Simulation summary

Q: What does PW6B95-D3(BJ)//ωB97X-D3(BJ) give for the gas-phase ligand exchange WH3Cl2 + BH3 → WH4Cl + BH2Cl (remark: not checked against measurements; strong spin-orbit coupling is left out)?
A: The enthalpy of reaction at 298 K is 54.0 kJ mol⁻¹.

Q: What does ωB97M-V//ωB97X-D3(BJ) give for the gas-phase oxidative addition Ir(EtCp)(CO) + SiH2Cl2 → IrH(SiHCl2)(EtCp)(CO) (remark: this method missed its lab check on transition metals' reaction enthalpies; strong spin-orbit coupling is left out)?
A: The enthalpy of reaction at 298 K is -327.2 kJ mol⁻¹, the ΔG_rxn (100 °C, 1 bar) is -251.1 kJ mol⁻¹, the ΔG_rxn (200 °C, 1 bar) is -230.0 kJ mol⁻¹, the ΔG_rxn (300 °C, 1 bar) is -208.9 kJ mol⁻¹ and the ΔG_rxn (400 °C, 1 bar) is -187.8 kJ mol⁻¹.

Q: What does PBE0-D3(BJ)//ωB97X-D3(BJ) give for the vapor-phase silylation Ir(acac)(1,5-cod) + SiHCl3 → Ir(SiCl3)(1,5-cod) + Hacac (Hacac: acetylacetone (enol), acac: acetylacetonate, cod: 1,5-cyclooctadiene) (remark: not checked against measurements; an atom bridges the metal and another atom in the product)?
A: The enthalpy of reaction at 298 K is 79.2 kJ mol⁻¹.

Q: What does ωB97M-V//ωB97X-D3(BJ) give for the gas-phase abstraction reaction of Br atoms with SiH3N(CH3)2 to give SiH2N(CH3)2 and HBr?
A: The enthalpy of reaction at 298 K is 16.6 kJ mol⁻¹, the ΔG_rxn (100 °C, 1 bar) is 7.6 kJ mol⁻¹, the ΔG_rxn (200 °C, 1 bar) is 4.9 kJ mol⁻¹, the ΔG_rxn (300 °C, 1 bar) is 2.2 kJ mol⁻¹ and the ΔG_rxn (400 °C, 1 bar) is -0.5 kJ mol⁻¹.

Q: What does r2SCAN-D4//ωB97X-D3(BJ) give for the gas-phase ligand exchange IrCl3 + SiH2I2 → IrCl2I + SiH2ClI (remark: not checked against measurements; strong spin-orbit coupling is left out)?
A: The enthalpy of reaction at 298 K is -65.7 kJ mol⁻¹.

Q: What does CCSD(T)//ωB97X-D3(BJ) give for the gas-phase oxygen transfer Co(CH2CHCH2)(CO)2 + N2O → CoO(CH2CHCH2)(CO)2 + N2 (remark: the same calculation in ωB97M-V missed its lab check on transition metals' reaction enthalpies; a large T1 diagnostic; a species has a lower, rearranged form)?
A: The enthalpy of reaction at 298 K is -74.5 kJ mol⁻¹.

Q: What does CCSD(T)//ωB97X-D3(BJ) give for the gas-phase ligand exchange AlH2Cl + SiH4 → AlH3 + SiH3Cl (remark: not checked against measurements)?
A: The enthalpy of reaction at 298 K is 79.0 kJ mol⁻¹.

Task: estimate the r2SCAN-D4//ωB97X-D3(BJ) result for the gas-phase protolysis MoO2(acac)2 + CH3OH → MoO2(CH3O)(acac) + Hacac (Hacac: acetylacetone (enol), acac: acetylacetonate) (remark: the same calculation in ωB97M-V missed its lab check on transition metals' reaction enthalpies).
Answer: enthalpy of reaction at 298 K 16.5 kJ mol⁻¹

Task: estimate the r2SCAN-D4//ωB97X-D3(BJ) result for the gas-phase abstraction Mo((CH3)3CN)2Cl2 + H → Mo((CH3)3CN)2Cl + HCl (remark: the same calculation in ωB97M-V missed its lab check on transition metals' reaction enthalpies).
Answer: enthalpy of reaction at 298 K -4.0 kJ mol⁻¹

Q: What does r2SCAN-D4//ωB97X-D3(BJ) give for the gas-phase oxidative addition Cu(hfac) + H2O → CuH(hfac)(OH) (hfac: hexafluoroacetylacetonate) (remark: the same calculation in ωB97M-V missed its lab check on transition metals' reaction enthalpies; a species has a lower, rearranged form)?
A: The enthalpy of reaction at 298 K is 37.3 kJ mol⁻¹.

Q: What does PBE0-D3(BJ)//ωB97X-D3(BJ) give for Rh(hfac)(CO)2 + H2O → RhH(hfac)(OH)(CO)2 (gas phase, oxidative addition) (hfac: hexafluoroacetylacetonate) (remark: the same calculation in ωB97M-V missed its lab check on transition metals' reaction enthalpies)?
A: The enthalpy of reaction at 298 K is 115.9 kJ mol⁻¹.

Task: estimate the r2SCAN-D4//ωB97X-D3(BJ) result for GeH3Cl + AlH3 → GeH4 + AlH2Cl (gas-phase ligand exchange) (remark: not checked against measurements).
Answer: enthalpy of reaction at 298 K -102.0 kJ mol⁻¹

Q: What does PW6B95-D3(BJ)//ωB97X-D3(BJ) give for the gas-phase ligand exchange ScCl3 + Si(CH3)3(N(CH3)2) → Sc(N(CH3)2)Cl2 + SiCl(CH3)3 (remark: not checked against measurements)?
A: The enthalpy of reaction at 298 K is 20.5 kJ mol⁻¹.

Q: What does r2SCAN-D4//ωB97X-D3(BJ) give for the gas-phase protolysis Ir(acac)(CO)2 + (CH3)2NNH2 → Ir(CH3N(CH3)NH)(CO)2 + Hacac (Hacac: acetylacetone (enol), acac: acetylacetonate) (remark: the same calculation in ωB97M-V missed its lab check on transition metals' reaction enthalpies)?
A: The enthalpy of reaction at 298 K is 60.1 kJ mol⁻¹.

Q: What does PW6B95-D3(BJ)//ωB97X-D3(BJ) give for the reaction of BBr3 with PH3 to form BBr2PH2 and HBr in the gas phase?
A: The enthalpy of reaction at 298 K is 45.0 kJ mol⁻¹.

Task: estimate the PW6B95-D3(BJ)//ωB97X-D3(BJ) result for TaBr5 + SiHCl → Ta(SiHBrCl)Br4 (insertion, gas phase) (remark: the same calculation in ωB97M-V missed its lab check on transition metals' reaction enthalpies; the bond is only partly broken in the product).
Answer: enthalpy of reaction at 298 K -186.2 kJ mol⁻¹